Calculated properties

DFT-PBEsol predicts that La,V-codoped polar orthorhombic ZrO$_{2}$ (Pca2₁) with 9.38% La and 9.38% V on the cation sites (stress-free, one quasi-random Zr26La3V3O64 cell, single domain, axis 1 the long one and 3 along the polarization as counted from fluorite) (remark: not checked against measurements; the polar phase is strongly distorted) has an elastic constant C44 of 56 GPa, an elastic constant C55 of 32 GPa and an elastic constant C66 of 61 GPa.
a mean-field microkinetic model on r²SCAN+rVV10//rev-vdW-DF2 (worse than guessing on published processes) gives molybdenum thermal ALD on the Mo(110) surface by alternating Mo(CH$_{2}$CHCHCH$_{2}$)$_{3}$ and HCOOH pulses (doses: 10 Pa for 2 s then 100 Pa for 10 s, with 5 s purges) (remark: this model missed its lab check; the precursor already loosens a ligand as it lands; the model has no sink for the precursor's carbon, so any that stays limits growth; no sign that the precursor is stable; saturation is unsure, as dense layers rebuild the surface) a highest temperature of the ALD window (scanned from 50 to 400 °C) of 400 °C.
r²SCAN + T-matrix and Boltzmann transport gives Cu in an interstitial position (Cu$_{\mathrm{i}}$) in AlSb (charge +1, no free-carrier scattering, 1e20 defects/cm³) (remark: this method missed its lab check on dopants that give free carriers; the defect's scattering is probably a little low) a lattice thermal conductivity at 300 K (free paths limited by boundaries to 20 nm) of 4.70 W/(m K), a lattice thermal conductivity at 300 K (free paths limited by boundaries to 100 nm) of 10.2 W/(m K) and a lattice thermal conductivity at 300 K (free paths limited by boundaries to 1000 nm) of 19.4 W/(m K).
G0W0@ωB97X-D3(BJ)//ωB97X-D3(BJ) predicts that gaseous MoF5(NHtBu) (name: (tert-butylamido)pentafluoromolybdenum) (remark: not checked against measurements) has a binding energy of occupied level 1 (counted from the highest, with levels of like energy grouped) of 10.9 eV, a binding energy of occupied level 2 (counted from the highest, with levels of like energy grouped) of 12.4 eV, a binding energy of occupied level 3 (counted from the highest, with levels of like energy grouped) of 13.2 eV, a binding energy of occupied level 4 (counted from the highest, with levels of like energy grouped) of 13.3 eV, a binding energy of occupied level 5 (counted from the highest, with levels of like energy grouped) of 13.8 eV and a binding energy of occupied level 6 (counted from the highest, with levels of like energy grouped) of 13.9 eV.
r²SCAN+rVV10 gives polar orthorhombic (Pca21) Hf0.5Zr0.5O2 with Cr on 18.8% of the cation sites and compensating vacancies on 4.69% of the O sites (stress-free, one quasi-random Hf13Zr13Cr6O61 cell, uniform polarization reversal with oxygen crossing the cation planes, through Pbcm) (remark: not checked against measurements; an electronic state is unsure) a switching barrier of 193.6 meV per formula unit, an energy of the reversed state relative to the start, with the dopants left in place of 23.9 meV per formula unit and a spontaneous polarization (half the charge switched along c) of 80.7 μC/cm².
transition-state theory with Eckart tunneling on PW6B95-D3(BJ)//ωB97X-D3(BJ) gives the bimolecular gas-phase exchange SnCl$_{2}$ + GeH$_{4}$ → SnHCl + GeH$_{3}$Cl (remark: not checked against measurements) a log10 of the rate constant in cm³ molecule⁻¹ s⁻¹ (100 °C, high-pressure limit) of -26.0, a log10 of the rate constant in cm³ molecule⁻¹ s⁻¹ (200 °C, high-pressure limit) of -23.3, a log10 of the rate constant in cm³ molecule⁻¹ s⁻¹ (300 °C, high-pressure limit) of -21.5 and a log10 of the rate constant in cm³ molecule⁻¹ s⁻¹ (400 °C, high-pressure limit) of -20.2.
harmonic transition-state theory on RPBE//rev-vdW-DF2 gives the reaction Rh(C2H4)2(Cp)* → Rh(cyclo[CCHCHCHCH])(C2H4)2* + H* on Rh(211) precovered with 7.9 O per nm² (1.78 nm² cell) (remark: the layer rearranges into a higher form than its reference, and a lower one may exist; an adsorbate's ring lies on the surface, and has nearly left its metal; an adsorbed state may be short-lived; the barrier may be too high, as the path starts above the reactants' lowest state; may be too fast, as any rise to the separated fragments isn't counted; the reactant is unbound in this method, so this means little) a log10 of the forward rate constant in s⁻¹ (200 °C) of -1.6, a log10 of the forward rate constant in s⁻¹ (300 °C) of 1.0 and a log10 of the forward rate constant in s⁻¹ (400 °C) of 2.8.
hybrid DFT (HSE06) gives C on O's site next to Sn on Hf's site in monoclinic HfO2 [P21/c] (in its lowest form at each charge) (remark: its two charges lie on unlike sites or axes; not checked against measurements) a transition level above the valence band top at a hydrostatic volume change of -1.5% (+2/-2) of 3.037 eV, a transition level above the valence band top at a hydrostatic volume change of +1.5% (+2/-2) of 3.010 eV, a transition level above the valence band top at -2% biaxial strain in the (001) plane (+2/-2) of 3.103 eV, a transition level above the valence band top at +2% biaxial strain in the (001) plane (+2/-2) of 3.004 eV, a transition level above the valence band top at -1% strain under uniaxial stress along [100] (+2/-2) of 3.078 eV and a transition level above the valence band top at +1% strain under uniaxial stress along [100] (+2/-2) of 2.954 eV.